Simulation summary

Task: estimate the r²SCAN result for an O atom (bonded to 1 In, 1 Ga and 1 Zn; to 1 In, 1 Ga and 2 Zn without the defect; 3.64 Å from the defect) at interstitial H (charge -1; as a hydroxyl; nearest metals Ga at 2.6 Å, Zn at 2.6 Å, Zn at 2.7 Å, In at 3.0 Å and Ga at 3.2 Å) in amorphous InGaZnO4 (remark: such values missed their lab check; a learned potential made the glass; it may ionize in a larger cell; metals trap two of the electrons, and in HSE06 such forms are almost never as stable as charge +1; includes a lasting rearrangement of the glass).
Answer: ¹⁷O NMR quadrupolar coupling parameter C_Q 4.91 MHz and electric-field-gradient (EFG) asymmetry η 0.85

Task: estimate the r²SCAN result for an O atom (bonded to 3 In and 1 Zn; 3.87 Å from the defect) at interstitial H (charge +1; as a hydroxyl; nearest metals In at 2.6 Å, Ga at 2.6 Å, In at 2.8 Å, In at 3.1 Å and In at 3.1 Å) in non-crystalline In–Ga–Zn oxide with [In]:[Ga]:[Zn] = 3:2:1 (remark: such values missed their lab check; a learned potential made the glass; includes a lasting rearrangement of the glass).
Answer: ¹⁷O NMR quadrupolar coupling parameter C_Q 1.87 MHz and electric-field-gradient (EFG) asymmetry η 0.56

Q: What does r²SCAN give for an O atom (bonded to 3 In and 1 Zn; 3.14 Å from the defect) at an O vacancy (charge 0; the missing O was bonded to 2 In and 2 Zn; nearest metals In at 1.8 Å, In at 2.2 Å, Zn at 2.4 Å, Zn at 3.0 Å and Zn at 3.4 Å) in non-crystalline In–Ga–Zn oxide with [In]:[Ga]:[Zn] = 1:1:4 (remark: such values missed their lab check; a learned potential made the glass; it may ionize in a larger cell)?
A: The ¹⁷O NMR quadrupolar coupling parameter C_Q is 2.68 MHz and the electric-field-gradient (EFG) asymmetry η is 0.69.

Q: What does r²SCAN give for an O atom (bonded to 4 Zn; 3.80 Å from the defect) at interstitial H (charge +1; as a hydroxyl; nearest metals Zn at 2.4 Å, Zn at 2.5 Å, Zn at 2.5 Å, Zn at 2.6 Å and Zn at 2.6 Å) in non-crystalline Ga-Zn oxide of metal composition Ga:Zn = 1:5 (remark: such values missed their lab check; a learned potential made the glass)?
A: The ¹⁷O NMR quadrupolar coupling parameter C_Q is 1.31 MHz and the electric-field-gradient (EFG) asymmetry η is 0.60.

Task: estimate the LAK on r²SCAN geometries result for an O atom (bonded to 2 Ga and 1 Zn; 2.96 Å from the defect) at an O vacancy (charge 0; the missing O was bonded to 3 Ga; nearest metals Ga at 1.4 Å, Ga at 1.6 Å, Ga at 3.3 Å, Zn at 3.3 Å and Zn at 3.3 Å) in non-crystalline In–Ga–Zn oxide with [In]:[Ga]:[Zn] = 1:3:2 (remark: such values missed their lab check; a learned potential made the glass).
Answer: ¹⁷O NMR quadrupolar coupling parameter C_Q 4.95 MHz

Q: What does LAK on r²SCAN geometries give for an O atom (neighbours Zn at 1.90 Å (which has 4 O), Zn at 1.91 Å (5 O), In at 2.01 Å (4 O); 1.8 Å from the defect) at an O vacancy holding one H (charge -1; as H on metal; the missing O was bonded to 2 In and 2 Zn; nearest metals Ga at 1.6 Å, In at 1.6 Å, Zn at 2.1 Å, Ga at 3.2 Å and Zn at 3.4 Å) in amorphous In-Ga-Zn oxide (In:Ga:Zn = 3:1:1) (remark: such values missed their lab check; a learned potential made the glass; it may ionize in a larger cell; metals trap two of the electrons, and in HSE06 such forms are almost never as stable as charge +1)?
A: The ¹⁷O NMR quadrupolar coupling parameter C_Q is 5.04 MHz and the electric-field-gradient (EFG) asymmetry η is 0.17.

Q: What does LAK on r²SCAN geometries give for an O atom (bonded to 2 In and 1 Ga; 4.00 Å from the defect) at an O vacancy holding one H (charge +1; as H on metal; the missing O was bonded to 1 In and 2 Zn; nearest metals Zn at 1.8 Å, In at 2.0 Å, Zn at 2.8 Å, Zn at 2.9 Å and Zn at 3.0 Å) in non-crystalline In–Ga–Zn oxide with [In]:[Ga]:[Zn] = 1:1:2 (remark: such values missed their lab check; a learned potential made the glass)?
A: The ¹⁷O NMR quadrupolar coupling parameter C_Q is 4.73 MHz.

Task: estimate the HSE06 on r²SCAN geometries result for an O atom (bonded to 2 In and 2 Ga at 1.91 to 2.16 Å) in non-crystalline In-Ga oxide of metal composition In:Ga = 1:1 (defect-free, quenched sample 3) (remark: such values missed their lab check; a learned potential made the glass).
Answer: ¹⁷O NMR quadrupolar coupling parameter C_Q 2.73 MHz